Simulation summary

- gas-phase dissociation InMe2(NC4H8) → InMe2 + NC4H8, ligand: pyrrolidino: ωB97M-V//ωB97X-D3(BJ) (remark: not checked against measurements) 0 K bond dissociation energy 2.65 eV
- gas-phase dissociation MoCp2F → MoCp2 + F: r2SCAN-D4//ωB97X-D3(BJ) (remark: not checked against measurements) 0 K bond dissociation energy 4.62 eV